Computed values

| Crystal | Symmetry | Functional | Result |
|---|---|---|---|
| hexagonal ZnRh3 intermetallic | P-6m2 | rSCAN | density of electronic states g(E) within roughly 0.2 eV on either side of the Fermi level 1.154 states/eV per atom; average band velocity magnitude at EF 3.382 10⁵ m/s |
| cubic PtCu3 intermetallic | Pm-3m | PET-OMAD-S (machine-learned potential) | volume 12.3 Å³/atom |
| trigonal InAl3P2Sb2 | P3m1 | PET-OMat-S (machine-learned potential) | min. optical phonon freq. at Γ (imag. as negative) 39.53 1/cm |
| orthorhombic Cd5S3Te2 | Imm2 | GGA-PBEsol | K0 51 GPa |